Simulation summary

Calculations on the point defect v<sub>Se</sub> in AgMgGaSe<sub>3</sub> (space group Cm) with the study of a defect (r²SCAN, against HSE06's band edges) yield a ΔH<sub>f</sub> of the defect at E<sub>F</sub> = E<sub>VBM</sub> + E<sub>g</sub>/2 in its most favorable growth limit of 1.38 eV. With the study of a defect (r²SCAN, against HSE06's band edges), we obtain for Ga on Zn's site in BaZn2O3 (space group Cmc21) a ΔH<sub>f</sub> of the defect at E<sub>F</sub> = E<sub>VBM</sub> + E<sub>g</sub>/2 in its most favorable growth limit of -0.69 eV.